DFT results

At the DFT (PBEsol) level, a neutral Mg-site vacancy (V_Mg) (site 1 of 5) in BiInMg14 (space group P4/mmm) (32-site supercell) shows a DOS within ~0.4 eV of EF of 0.397 states/eV per atom. At the hybrid DFT (HSE06) level, a (110)-oriented surface of NiMoNb2 (space group P4/mmm) (film 9.1 angstroms in thickness) shows a calculated bandgap of 0.00 eV. According to PBEsol+SOC, a (110)-oriented surface of Pu (space group Fddd) (film 10.3 angstroms in thickness) has a DOS within ~0.2 eV of EF of 2.326 states/eV per atom. At the hybrid DFT (HSE06) level, neutral antisite Au on the Y sublattice (Au_Y) in GaAu2Y3Mg3 (space group P-62m) (27-site supercell) shows a DOS within ~0.4 eV of EF of 0.507 states/eV per atom. According to PBE0, LaRbSiC4N8 (space group I-4) has a calculated maximum gap around the Fermi energy of 6.375 eV and a calculated occupied-unoccupied gap of 6.375 eV. According to DFT (r2SCAN), ordered SrSe0.25Te0.75 (space group Cmmm) has a volumetric mass density of 4.676 g/cm3, an average nearest-neighbor distance ⟨dNN⟩ of 3.269 angstrom, a lattice parameter along the a axis of 9.350 angstrom, a unit-cell parameter b of 13.21 angstrom, a c-axis lattice parameter of 4.669 angstrom and an average bond length from Sr to its 6 closest atoms of 3.304 angstrom. At the MS-B86bl level, PtS2O8 (space group C2/m) shows a calculated maximum gap around the Fermi energy of 2.150 eV and a calculated occupied-unoccupied gap of 2.150 eV. According to SevenNet-0 (machine-learned potential), Sn2Pd3Ca2 (space group R3m) has a C44 of 21.95 GPa and a VRH Poisson's ratio of 0.354. According to r2SCAN+D3(BJ)+SOC, neutral antisite Ir on the Y sublattice (Ir_Y) in Ir4YSr (space group F-43m) (24-site supercell) has a DOS within ~0.4 eV of EF of 0.839 states/eV per atom. According to DFT (r2SCAN), a Sb dopant on a Se site (Sb_Se) (next to 4 Hg) in ordered Mg0.6Hg0.4Se (space group I-4m2) (1 out of 25) has a calculated maximum gap around the Fermi energy of 0.812 eV and a calculated occupied-unoccupied gap of 0.000 eV. According to DFT (r2SCAN), a Cd dopant on an Al site (Cd_Al) in AlGaPAs (space group Pmm2) (1 out of 8) (remark: doubtful) has a substitution energy E_sub of 1.90 eV. According to DFT (r2SCAN), an As dopant on a S site (As_S) (site 2 of 3) in CuY3SiS7 (space group P6_3) (1 out of 14) has a lattice parameter along the a axis of 9.970 angstrom, a c-axis lattice parameter of 5.707 angstrom, a mean distance between the dopant and the closest atom of 2.308 angstrom and an atomic volume change ΔΩ/Ω0 of 1.132 %.